First-principles data

## Mn2SnPb3 (Fmm2)
GGA-PBEsol results
largest Mn–ligand distance in the first coordination shell: 2.940 Å